DFT results

compound & space group & system & method & remark & result \\
\hline
(Al, F) co-doped rutile TiO2 with 1 Al replacing Ti and 1 F replacing O in 8 formula units & - & fully strained single-domain (101) epilayer on SnO2, lowest-energy configuration sampled, SG P1, axes as in ideal rutile, at 0 K and constant strain & LDA & the same calculation in r2SCAN+rVV10 missed its lab check; for one orientation of the dopants; the cell is polar, so this may be a frozen ferroelectric's response; undoped rutile TiO2 comes out much too soft & relative permittivity normal to the film between −1 and +1 MV/cm 92.6; change in out-of-plane polarization from 0 to 1 MV/cm, for the stiffer sign of the field 8.00 μC cm⁻²; stored energy density at an out-of-plane field of 1 MV/cm in the stiffer direction 4.03 J/cm³ \\
gas-phase dissociation Zr(OMe)3(SMe)⁻ → Zr(OMe)3 + SMe⁻ & - & - & ωB97M-V//ωB97X-D3(BJ) & not checked against measurements; the ion is at best metastable; a dipole-bound anion wouldn't show in this basis & energy change on dissociation at 0 K 1.73 eV \\
splitting of SiBrCH3* into CH3* and SiBr* on the NbSi2(10-12) surface with silicon as the outermost layer & - & - & r²SCAN+rVV10//rev-vdW-DF2 & not checked against measurements & ΔEr (each adsorbed species calculated separately) -0.59 eV \\
5-atom Al cluster on H-passivated Si(111) with one H per surface Si atom & - & adsorbed without reacting with the surface & r²SCAN+rVV10 & this method missed its lab check; a larger cell may hold a lower, longer shape; rests on an intact structure that is metastable against reacting with the surface; the heaped form may be barely stable, or a saddle & energy of the heaped or upright form less the flat-lying form -0.11 eV \\
hydroxylated α-cristobalite SiO2(101) (single silanols, 4.9 OH/nm²) & - & C atom (in C12H15Hf; bonded to 3 C and Hf; one of 2 alike) of the adsorbed product of the step O-Hf(MeCp)2(OMe)* → O-HfH(MeCp)2* + H2C=O (earlier: Hf(MeCp)2Me(OMe) binds at O-H and loses Me as CH4), surface coverage 0.61 nm⁻² & HSE06 ΔSCF on r²SCAN+rVV10 geometries & not checked against measurements; the product may have lower forms & core-level C 1s binding-energy shift (relative to C bonded to 3 C and Hf in gaseous Hf(MeCp)2Me(OMe)) 0.57 eV \\
Si substituting for C close to the interface of SiO2 with the polar 4H-SiC surfaces & - & 3.0 Å into the 4H-SiC from interface 2, the C face, (000-1), of 4H-SiC against SiO2, at a site bonded to 4 Si, Fermi level at the VBM of 4H-SiC, against Si and graphite & HISS & one site in one model; not checked against measurements & E_f (q = +1) 2.87 eV; E_f (q = 0) 3.33 eV; E_f (q = -1) 7.25 eV; E_f (q = -2) 10.67 eV \\
reaction Ni(EtCp)* → Ni(cyclo[C(CHCH3)CHCHCHCH])* + H* on Ni(111) & - & - & harmonic transition-state theory on optB88-vdW//rev-vdW-DF2 & the same calculation in rev-vdW-DF2 missed its lab check on barriers & log10 k_fwd (s⁻¹) at 200 °C 5.0; log10 k_fwd (s⁻¹) at 300 °C 6.4; log10 k_fwd (s⁻¹) at 400 °C 7.3; log10 kb (s⁻¹ per site, unit coverages) at 300 °C 6.4 \\
P42/nmc tetragonal ZrO2 containing 18.8% silicon on the metal sites & - & 0 GPa, Zr26Si6O64 quasirandom supercell, single configuration & PBEsol & not checked against measurements; the tetragonal cell is distorted, and is tetragonal only on average & tr(ε∞)/3 5.15 \\
reaction SiH(OH)3(g) + e⁻ → SiH(OH)2(g) + OH⁻(g) & - & - & B2GP-PLYP-D3(BJ)//ωB97X-D3(BJ) & not checked against measurements & thermodynamic threshold energy at 0 K 4.00 eV \\
the first intermediate in the aqueous cleavage of the Si-N bond of Si(NH2)2-NH in the ring Si(NH2)2NH(SiH2NH)2 (a cluster model of silicon nitride) by OH⁻ & - & 3 further explicit waters, etchant at 1 mol/L, associative path; at this point: adduct & B3LYP-D4/C-PCM & - & Si–N(leaving group) distance 1.877 Å; new-bond length d(Si–O) 1.841 Å; angle of the new bond relative to the bond to the leaving group 178 ° \\
monoclinic P21/c ZrO2 doped with 6.25% Ti on the cation sites & - & 0 GPa, Zr30Ti2O64 quasirandom supercell, single configuration & HSE06 & not checked against measurements & tr(ε∞)/3 4.59 \\
RhSi & P213 & interstitial Rh, in an open site, not as a dumbbell, lowest such form found & PBEsol + dilute-defect thermodynamics with r²SCAN vibrations & not checked against measurements & base-10 logarithm of the equilibrium number of defects per lattice site at 400 °C in the stoichiometric compound -28.3; log10 of the equilibrium defect concentration per lattice site at 400 °C with 0.2 at.% excess Rh -23.0; log10 of the equilibrium defect concentration per lattice site at 400 °C with 0.2 at.% excess Si -35.1 \\
gaseous [GaCl2(OMe)]2 & - & - & PBE0-D3(BJ) & - & Ga-Cl bond length (central atom to ligand) 2.122 Å; Ga-O bond length (central atom to ligand) 1.908 Å; intrinsic atomic orbital charge on the central Ga 0.95 e; QTAIM charge on the central Ga 1.79 e; d(M···M), M = central atom 2.890 Å \\
amorphous multicomponent oxide with In, Ga and Zn cations in a mole ratio of 5:1:6 & - & Zn atom (bonded to 5 O; 2.98 Å from the defect) at interstitial H (charge -1; as H on metal; nearest metals In at 1.9 Å, Zn at 1.9 Å, Zn at 3.0 Å, In at 3.1 Å and In at 3.3 Å) & r2SCAN & not checked against measurements; a learned potential made the glass; usually not the lowest form at this charge; without the cell's charged background, about 0.2 eV higher per unit of positive charge; with the core hole its sign may differ & initial-state chemical shift of the Zn 1s binding energy from its mean in the defect-free film -0.12 eV; change in the atom's initial-state Zn 1s binding energy on introducing the defect 0.05 eV \\
the reaction Al(Cp)* → Al* + (Cp)* on Al-terminated Al3Ta(110) & - & - & RPBE//rev-vdW-DF2 & this method puts whole depositions too far uphill & ΔEr (each adsorbed species calculated separately) -0.20 eV \\
monoclinic (P21/c) Hf0.5Zr0.5O2 with Fe on 6.25% of the cation sites and compensating vacancies on 1.56% of the O sites & - & stress-free, one quasi-random Hf15Zr15Fe2O63 cell & r2SCAN & not checked against measurements & relative energy (polar Pca2_1 phase = 0) -56.9 meV per formula unit \\
AlRh & Pm-3m & C trapped at a vacancy of Rh, C adjacent to 4 Al and 1 Rh & r2SCAN & not checked against measurements & binding energy of interstitial carbon to the vacancy excluding ZPE (positive for attraction) 1.31 eV; Eb of interstitial C to the vacancy (with ZPE, Eb > 0 for attraction) 1.33 eV \\
amorphous multicomponent oxide with In, Ga and Zn cations in a mole ratio of 4:2:3 & - & Zn atom (bonded to 4 O; 3.49 Å from the defect) at an O vacancy holding one H (charge -1; as H on metal; the missing O was bonded to 3 In; nearest metals In at 1.4 Å, In at 2.1 Å, In at 2.3 Å, Zn at 2.9 Å and Zn at 3.3 Å) & HSE06 on r²SCAN geometries & such values missed their lab check; a learned potential made the glass; it may ionize in a larger cell; metals trap two of the electrons, and in HSE06 such forms are almost never as stable as charge +1 & C_Q (e²qQ/h) of ⁶⁷Zn -31.3 MHz \\
the reaction MoO2Br2* → MoOBr2* + O* on Si-terminated hexagonal MoSi2(10-11) & - & - & harmonic transition-state theory on optB88-vdW//rev-vdW-DF2 & the same calculation in rev-vdW-DF2 missed its lab check on barriers & log10 k_fwd (s⁻¹) at 200 °C 5.6; log10 k_fwd (s⁻¹) at 300 °C 7.0; log10 k_fwd (s⁻¹) at 400 °C 7.9; log10 kb (s⁻¹ per site, unit coverages) at 300 °C 2.1; log10 of the reaction probability per incident gas molecule at 300 °C 0.0 \\
bare Cu(111) slab & - & reaction [C6H13S]* + Ru(tmm)(CO)3 → [C6H13S]Ru(tmm)(CO)2* + CO (Ru(tmm)(CO)3 = tricarbonyl(trimethylenemethane)ruthenium) at a full inhibitor layer of hexanethiol (bound by HexSH → C6H13S* + ½ H2; 6.1 per nm²), supercell area 1.48 nm², p_gas = 10 Pa & transition-state theory on rev-vdW-DF2//r²SCAN+rVV10 & not checked against measurements; a structure isn't fully relaxed; from a constrained structure, not a true saddle; its electronic state is in doubt; the final products' energy is unknown; with estimated vibrations & log10 of the net turnover frequency in s⁻¹ at 150 °C, neglecting competing reactions -112.3; log10 of the net turnover frequency in s⁻¹ at 250 °C, neglecting competing reactions -90.9; log10 of the net turnover frequency in s⁻¹ at 350 °C, neglecting competing reactions -76.4 \\
pseudomorphic W overlayer on Fe(100) & - & 2-ML overlayer & r²SCAN+rVV10 & - & E_vac − EF 4.88 eV; shortest distance between the first layer and substrate Fe atoms 2.55 Å; net atomic charge from Bader analysis, per first-layer atom 0.19 e; magnitude of the topmost atomic layer's Hirshfeld magnetic moment per atom (spin only) 0.09 Bohr magnetons; d-band center of the topmost atomic layer (EF = 0) 0.10 eV \\
Mo-substituted PtSi(011) (Si-terminated, one Si → Mo, site depth 5.1 Å) & - & lattice parameters b < a < c & r²SCAN+rVV10 on rescaled rev-vdW-DF2 geometries & the same calculation in rev-vdW-DF2 missed its lab check on pure metals & Mo-for-Si substitution energy vs. solid molybdenum and silicon 3.33 eV \\
bare Pt(111) slab & - & reaction Ru(tmm)(CO)3 → Ru(tmm)(CO)2* + CO* (Ru(tmm)(CO)3 = tricarbonyl(trimethylenemethane)ruthenium) at a full inhibitor layer of aniline (bound by aniline → aniline*; 1.8 per nm²), supercell area 1.67 nm², p_gas = 10 Pa & transition-state theory on optB88-vdW//r²SCAN+rVV10 & not checked against measurements; from a constrained structure, not a true saddle; the inhibitors move aside, over an unknown barrier; the top may be a constrained point on the way into the layer; with estimated vibrations & log10 of the net turnover frequency in s⁻¹ at 150 °C, neglecting competing reactions -1.0; log10 of the net turnover frequency in s⁻¹ at 250 °C, neglecting competing reactions -1.1; log10 of the net turnover frequency in s⁻¹ at 350 °C, neglecting competing reactions -1.2 \\
fourth transition state in the aqueous cleavage of the Si-N bond of SiF-NH at a corner of the cage Si4(NH)6, whose other corners bear H (a cluster model of silicon nitride) by water (helped by H3PO4) & - & 3 further explicit waters, etchant at 1 mol/L, associative path; at this point: Si-N breaks & ωB97M-V/SMD//B3LYP-D4 & - & WBI of the Si–N bond to the leaving group 0.19; IAO charge on the central Si atom 1.87 e; IAO charge q(N) of the leaving atom -1.00 e \\